Computed values

According to HSE06 ΔSCF on r²SCAN+rVV10 geometries, a surface Al atom (bonded to 5 O, and to S of the adsorbate; 1.6 Å below the adsorbate-free surface's top heavy atom) beside intact adsorbed EtSH on Al2O3(1-102) (α phase, hydroxylated, terminal OH: 4.1 nm⁻², bridging OH: 4.1 nm⁻²) (0.82 nm⁻² coverage) (remark: its lab check passed, but had no case like this; at best metastable, as a reacted form is lower) has an Al 2p3/2 CLS relative to the substrate component of 0.13 eV.
At the PBEsol ΔSCF on r²SCAN+rVV10 geometries level, an Al atom (in C2H5Al; bonded to 2 C, and to 2 Ta of the surface) of reacted AlMe3 (split into C2H5Al (on Ta), H (on Ta) and CH3 (on Ta)) on bare Ta(110) (coverage 0.81 per nm²) (remark: not checked against measurements; other products may be lower) shows a core-level Al 2p3/2 binding-energy shift (relative to Al bonded to 3 C in gaseous AlMe3, after adding the adsorbate-free surface's work function) of -2.02 eV.
According to PBEsol ΔSCF on r²SCAN+rVV10 geometries, an Al atom (in CH3AlCl2; bonded to C and 2 Cl, and to 2 Si and 2 Ti of the surface) of reacted AlMeCl2 (inserted into a surface bond) on bare C54-phase TiSi2(001) (0.64 nm⁻² coverage) (remark: not checked against measurements; the thin slab distorts; the surface is metastable, as it has a lower form; other products may be lower) has a core-level Al 2p3/2 binding-energy shift (relative to Al bonded to C and 2 Cl in gaseous AlMeCl2, after adding the adsorbate-free surface's work function) of -3.51 eV.
According to HSE06 ΔSCF on r²SCAN+rVV10 geometries, a surface Al atom (bonded to 3 N, and to C of the adsorbate; 1.8 Å below the adsorbate-free surface's top heavy atom) beside intact adsorbed CO on (0001) surface of AlN with three fluorine atoms for every four outermost aluminum atoms (1.00 nm⁻² coverage) (remark: its lab check passed, but had no case like this; the slab has an unscreened polarization field; the slab's own field lowers the top's lines by roughly 0.55 eV against the substrate's; a bond of the surface opens) has an Al 2p3/2 CLS relative to the substrate component of 0.49 eV.
According to PBEsol ΔSCF on r²SCAN+rVV10 geometries, an Al atom (in CH3Al; bonded to C, and to 3 Pt of the surface) of reacted AlMe3 (split into CH3Al (on Pt) and 2 × CH3 (on Pt)) on bare Pt(111) (coverage 0.94 per nm²) (remark: not checked against measurements; other products may be lower) has a core-level Al 2p3/2 binding-energy shift (relative to Al bonded to 3 C in gaseous AlMe3, after adding the adsorbate-free surface's work function) of -1.06 eV.
According to r²SCAN ΔSCF on r²SCAN+rVV10 geometries, an Al atom (bonded to 3 N, and to Co of the surface) of intact adsorbed Al(NMe2)3 on pristine CoSi2(111) terminated by a complete Si–Co–Si triple layer (0.91 nm⁻² coverage) (remark: not checked against measurements) has a core-level Al 2p3/2 binding-energy shift (relative to Al bonded to 3 N in gaseous Al(NMe2)3, after adding the adsorbate-free surface's work function) of -0.17 eV, an initial-state part of the Al 2p3/2 shift (relative to Al bonded to 3 N in gaseous Al(NMe2)3, after adding the adsorbate-free surface's work function) of 2.23 eV and a final-state (screening) part of the Al 2p3/2 shift (relative to Al bonded to 3 N in gaseous Al(NMe2)3, after adding the adsorbate-free surface's work function) of -2.40 eV.
At the HSE06 ΔSCF on r²SCAN+rVV10 geometries level, an Al atom (in AlCl2; bonded to 2 Cl, and to 2 O of the surface) of reacted AlCl3 (split into AlCl2 (on Ga and O) and Cl (on Ga)) on bare β-Ga2O3(010) (coverage 0.73 per nm²) (remark: not checked against measurements; the surface is metastable, as it has a lower form; other products may be lower) shows a XPS chemical shift of Al 2p3/2 vs. Al bonded to 3 Cl in AlCl3(g) of -1.82 eV.
According to RPBE ΔSCF on r²SCAN+rVV10 geometries, a surface Al atom (bonded to 6 Ni and 2 Al, and to N of the adsorbate; 0.2 Å above the adsorbate-free surface's top heavy atom) beside intact adsorbed EtNH2 on bare NiAl(110) (coverage 1.08 per nm²) (remark: its lab check passed, but had no case like this) has an Al 2p3/2 CLS relative to the substrate component of 0.31 eV.